{"compound": "CTa", "space_group": "Fm-3m, #225", "system": "vacancy-mediated iron diffusion, at a C lattice site with a paired C vacancy, rich limits bounded by the pure elements or by spontaneously forming vacancies, no competing compounds included", "method": "RPBE on r2SCAN geometries", "remark": "the same calculation in r2SCAN missed its lab check; diffusion in real samples may be far faster", "activation energy of diffusion with equilibrium vacancies (Ta-rich) [eV]": 2.05, "activation energy of diffusion with equilibrium vacancies (C-rich) [eV]": 2.46}